HSE06 on r²SCAN geometries gives an O atom (bonded to 1 In and 2 Ga at 1.84 to 2.16 Å) in amorphous In-Ga-O with In:Ga = 1:5 (pristine structure from quench run 4) (remark: such values missed their lab check; a learned potential made the glass) a C_Q (e²qQ/h) of ¹⁷O of 6.14 MHz. harmonic transition-state theory on r²SCAN+rVV10//rev-vdW-DF2 predicts that the reaction Ni(CH2CHCH2)(Cp)* → Ni(CH2CHCH)(Cp)* + H* on Ni-terminated δ-Ni2Si(100) (axes b < a < c) precovered with 22.9 Ni per nm² (1.05 nm² of surface per periodic cell) (remark: the same calculation in rev-vdW-DF2 missed its lab check on clean surfaces' barriers; the barrier may be too high, as the path starts above the reactants' lowest state; may include the slab's own magnetism; the program warned about an electronic state; may be too fast, as any rise to the separated fragments isn't counted) has a log10 of the fraction of gas-phase collisions with the surface that lead to reaction at 300 °C of 0.0. transition-state theory on HSE06-D3(BJ)//r²SCAN+rVV10 predicts that the reaction Ge-O-H* + Ti(OMe)4 → Ge-O-Ti(OMe)3* + MeOH (next cycle's ligand exchange; following O-H* + GeCl4 → O-GeCl3* + HCl and then O-GeCl3* + H2O → O-GeCl2(OH)* + HCl and then O-GeCl2(OH)* + H2O → O-GeCl(OH)2* + HCl and then O-GeCl(OH)2* + H2O → O-Ge(OH)3* + HCl; the grafted Ge is bonded to one O of the surface) on α-cristobalite SiO2(101) with a single-silanol density of 4.9 nm⁻² (calculated in a cell of 1.63 square nanometers) (remark: r2SCAN+rVV10 missed its lab check on barriers; the products lie above the transition state) has a base-10 log of the elementary-step rate constant, in s⁻¹, from the adsorbed initial state at 100 °C of 6.5, a base-10 log of the elementary-step rate constant, in s⁻¹, from the adsorbed initial state at 200 °C of 7.7, a base-10 log of the elementary-step rate constant, in s⁻¹, from the adsorbed initial state at 300 °C of 8.4 and a base-10 log of the elementary-step rate constant, in s⁻¹, from the adsorbed initial state at 400 °C of 9.0. GGA-PBEsol gives the band of the C-C stretch of CH2 bonded to C and Ru (mixed with the C-C stretch of CH3 bonded to C; one mode per cell) at the reacting site after the step Ru(dmbd)(CO)3 → Ru(dmbd)(CO)2* + CO* (dmbd = 2,3-dimethylbutadiene) on bare W(110) surface (cell covering 1.1 square nanometres) (remark: the product may have lower forms) a mean length of the bonds involved in the stretch of 1.428 Å. r²SCAN predicts that the C_B-C_B complex in boron nitride [F-43m] (charge 0, C2v symmetry, atom: the other of the defect's two C, with 3 N and 1 C as neighbours) has an Einstein wavenumber ν̃_E in the stiffest direction with the remaining atoms held fixed of 1056 cm⁻¹, a second-highest vibrational wavenumber from the single-atom partial Hessian (all other atoms frozen) of 1044 cm⁻¹ and a single-atom vibrational frequency in the softest direction with all other atoms frozen of 802 cm⁻¹. r²SCAN gives an O atom (bonded to 4 Zn; 2.98 Å from the defect) at an O vacancy holding one H (charge -1; as H on metal; the missing O was bonded to 1 Ga and 2 Zn; nearest metals Zn at 1.4 Å, Ga at 1.6 Å, Zn at 2.3 Å, Zn at 3.2 Å and Zn at 3.3 Å) in amorphous Ga-Zn-O with Ga:Zn = 1:2 (remark: not checked against measurements; a learned potential made the glass; metals trap two of the electrons, and in HSE06 such forms are almost never as stable as charge +1; without the cell's charged background, about 0.2 eV higher per unit of positive charge; with the core hole its sign may differ) an O 1s binding energy shift in the initial-state approximation, relative to the O mean in the pristine film of -0.08 eV and a ΔE_B(O 1s, initial state) with respect to the same site in the defect-free cell of -0.05 eV. r²SCAN predicts that amorphous NbN with one added La atom (largest interstitial voids as initial sites, relaxed, arithmetic mean over sites) (remark: a learned potential made the glass) has an atoms-in-molecules (AIM) charge on La in its relaxed site of 1.61 e, a V_B(La), relaxed site of 18.0 Å³, an on-site magnetic moment of lanthanum in its relaxed configuration of 0 Bohr magnetons and a nearest-neighbour distance from La at its equilibrium position of 2.34 Å. r²SCAN+rVV10 gives one Se atom on free-standing graphene with a divacancy whose 4 rim atoms each carry one H (at a site where it displaces an atom of the sheet) (remark: bonds of the sheet break open) a distance along the surface normal from the sheet mid-plane of 2.05 Å, an in-plane offset d_∥ relative to the defect center of 1.03 Å, a shortest distance between the guest Se and the H atoms of the sheet of 1.48 Å and a shortest distance between the guest Se and the C atoms of the sheet of 1.93 Å. transition-state theory on HSE06-D3(BJ)//r²SCAN+rVV10 gives the etch step (*O)Si(OH)3 + H2O(g) → *OH + Si(OH)4(g) (H2O breaking the last Si-O back bond; once the site has reacted with 2 H2O) on amorphous Si2N2O with 1.7 NH2, 3.4 OH and 3.4 NH per nm² (at the Si that starts bonded to O at 1.62, O at 1.62, O at 1.63 and O at 1.63 Å, whose 1.62 Å bond breaks, 1.18 nm² cell) (remark: r2SCAN+rVV10 missed its lab check on barriers; its edge-sharing tetrahedra may be unusually reactive; one patch of a glass that a learned potential made; one site of one small amorphous model; the surface is metastable, as it has a lower form) a log10 reaction rate (s⁻¹ per free site, from gas, 1 Torr, 25 °C) of -16.2, a log10 reaction rate (s⁻¹ per free site, from gas, 1 Torr, 250 °C) of -8.7, a log10 reaction rate (s⁻¹ per free site, from gas, 1 Torr, 600 °C) of -4.6, a log base 10 of the per-second reaction rate constant of the adsorbed species at 25 °C of -13.6, a log base 10 of the per-second reaction rate constant of the adsorbed species at 250 °C of -2.7 and a log base 10 of the per-second reaction rate constant of the adsorbed species at 600 °C of 3.1. PBEsol ΔSCF on HSE06 geometries gives a Hf atom (bonded to 8 O at 2.06 to 2.54 Å; 2.7 Å from the defect's centre; 3.0 Å into the amorphous HfO2 from the interface) at interstitial H (charge +1; 1.9 Å into the amorphous HfO2 from the interface) in a stack of amorphous Al2O3 capped with amorphous HfO2 (remark: atoms' shifts narrowly missed their lab check; one small model of the interface; includes a wider rearrangement of the stack; the frozen core made Hf's shifts 21% too large in test molecules) a Hf 4f core-level shift with respect to the mean binding energy in the interior of a-HfO2 without the defect of 0.38 eV, an initial-state contribution to the Hf 4f core-level shift relative to the mean line position inside defect-free amorphous HfO2 of 0.42 eV and a ΔBE(Hf 4f), final-state component, w.r.t. avg. BE inside defect-free a-HfO2 of -0.04 eV. r²SCAN+rVV10 predicts that H-saturated 4H-SiC(000-1) (one H on each topmost C) after 6.1 HCl/nm² of adsorption (simulation cell with a 0.98 nm² cross-section parallel to the surface) (remark: a rebuilt layer, which a real surface needn't reach; on the hexagonally stacked one of this polytype's two terraces) has a mean atoms-in-molecules (AIM) charge by Bader partitioning for added Cl with Si coordination number 1 of -0.77 e and a ⟨d(Cl–Si)⟩ for added Cl bonded to 1 Si of 2.050 Å. a mean-field microkinetic model on optB88-vdW//rev-vdW-DF2 (worse than guessing on published processes) predicts that thermal ALD of CuAl2 on Al-terminated θ-CuAl2(001) from [Cu(Me-amd)]2, then Al(CH3)2Cl, then H2 (doses: 10 Pa for 2 s then 100 Pa for 10 s then 100 Pa for 10 s, with 5 s purges, Me-amd: N,N'-dimethylacetamidinate) (remark: this model missed its lab check; growth from the precursor alone may be false; the precursor already loosens a ligand as it lands; the model has no sink for the precursor's carbon, so any that stays limits growth; saturation is unsure, as dense layers rebuild the surface; no growth of CuAl2, with solid AlN favoured; that may be false, as this functional puts deposition too far uphill; not yet steady) has a net per-cycle Al growth at 400 °C of 0.024 atoms/nm² and a net per-cycle Cu growth at 400 °C of 0.024 atoms/nm². LAK on r²SCAN geometries predicts that an O atom (bonded to 2 In and 1 Ga; 2.60 Å from the defect) at an O vacancy holding one H (charge -1; as H on metal; the missing O was bonded to 2 In and 1 Ga; nearest metals Ga at 1.6 Å, In at 1.9 Å, In at 2.4 Å, In at 3.1 Å and Ga at 3.1 Å) in amorphous In-Ga-O with In:Ga = 2:1 (remark: such values missed their lab check; a learned potential made the glass; metals trap two of the electrons, and in HSE06 such forms are almost never as stable as charge +1; the sign means little, as η is near 1) has a C_Q (e²qQ/h) of ¹⁷O of -3.80 MHz. binary-encounter-Bethe (BEB) theory on G0W0 levels//ωB97X-D3(BJ) gives gaseous Mg(OMe) (name: methoxomagnesium) (remark: not checked against measurements) a peak position of the electron-impact ionization cross section of 64 eV. optB88-vdW//rev-vdW-DF2 predicts that a layer of C atoms on the Al-terminated (110) facet of D0₂₃-type ZrAl3 (1.47 nm² of surface per periodic cell) (remark: not checked against measurements; the surface itself rearranges; lies above a mixture of thinner and denser layers in rev-vdW-DF2) has an average formation energy per adsorbate at a coverage of 4.1 nm⁻², relative to gas-phase CH4 and H2 of 2.01 eV and an average formation energy per adsorbate at a coverage of 6.1 nm⁻², relative to gas-phase CH4 and H2 of 1.82 eV. PBEsol on r²SCAN+rVV10 geometries predicts that a free-standing (001) film of 2 cation layers cut from α-PbO2-type (Pbcn) TiO2 (indexed on a 4.5 × 5.5 × 4.9 Å cell, bare) (remark: not checked against measurements; the film left that phase as it relaxed, and what it became depends on the search) has a surface excess energy per unit area relative to the parent crystal, averaged over both sides of 0.813 J/m2.